The (110) face of BaSr<sub>2</sub>CrF<sub>8</sub> [P-1, No. 2] (7.1 Å thick layer) was studied in HISS, where its ionisation energy equals 7.00 eV.